{"formula": "silicon (111)/RbErO2 (0001) heterojunction, lattice match 2", "xc": "r²SCAN+rVV10 with HSE06 band edges", "remark": "4f levels left out", "ΔEv (Si relative to RbErO2) [eV]": 0.198, "ΔEc (Si relative to RbErO2) [eV]": -3.78}
{"formula": "a-HfO2–Ir3Sc interface", "xc": "r²SCAN with HSE06 band edges", "remark": "a learned potential made the glass; doubtful", "p-type SBH [eV]": 3.73}